La4PAs3 (space group Cmmm)
functional: SevenNet-l3i5 (machine-learned potential)
K0: 67 GPa

Cd4Hg2S5Se (space group #156)
functional: LDA
calculated HOMO-LUMO energy gap ΔEHL: 0.000 eV